crystal  case  method  remark  ionisation potential shift relative to the clean slab (measured from the bulk valence band maximum, averaged over the two faces) [eV]
unsupported 8-cation-layer (011) slab cleaved from ferroelectric o-HfO2 (Pca21)  polarization along c, 2 F⁻ adsorbed on the positive surface and 2 O replaced by F on the negative surface per 37 Å² cell  one-shot HSE06 on r²SCAN+rVV10 orbitals and geometries  not checked against measurements; the bare film is only metastable; it may have no barrier to the lower form; only metastable  -0.24
unsupported (100) nanosheet comprising 6 cationic layers of antipolar Pbca-Hf0.5Zr0.5O2  Miller indices referred to a 10.0 × 5.2 × 5.1 Å cell, alternating Hf and Zr planes, 2 H2O adsorbed per 27 Å² cell on each surface  r²SCAN+rVV10  not checked against measurements; the bare film is only metastable; sensitive to the arrangement of H  -0.50